Calculated properties

PBEsol+DMFT gives YCo$_2$Sn intermetallic (I4/mmm) (at the lattice parameters of YRh$_2$Sn) a largest persistent d-electron local moment in the paramagnet of 0.706 μ_B, a maximum equal-time d-shell moment of 1.543 μ_B and a quasi-particle mass in units of the bare band mass of 2.628.
r2SCAN+D3(BJ) gives LaFClI (R3m) a computed E$_g$^dir of 3.351 eV.
HLE17 gives hafnium nickel aluminum antimonide (Hf$_2$Ni$_2$AlSb) (I-42d) (remark: doubtful: the gap is so narrow that the bands may be inverted) an orientationally averaged effective hole mass (harmonic average) of 0.511 m_0.
HSE06 predicts that HfAuGa (F-43m) has a computed E$_g$ of 0.84 eV.